Formula	System	Method	Remark	Nearest-neighbor distance from the molecule's S to surface Al [Å]	Total Bader charge of the adsorbed molecule [e]
a-Al2O3 with a surface OH coverage of 7.2 per nm²	hexanethiol adsorbed, 1.11 nm² cell	r2SCAN+rVV10	crowded by its periodic images; one patch of a glass that a learned potential made; the slab has a lower form	2.56	0.02